We ran optB88-vdW//rev-vdW-DF2 on Al(CH3)3* + MoO2Cl2* → Al(CH3)3Cl* + MoO2Cl* on Mo(321) (remark: this method puts whole depositions too far uphill) and found that its reaction energy (each species adsorbed separately) is 0.66 eV.